We ran DSH on BaZnGe2O6 [R-3] and found that its calculated smallest direct gap is 6.847 eV.
When Sn6Te5Se [C2/m] is calculated with DFT (LDA), the V/N is 29.7 Å^3/atom.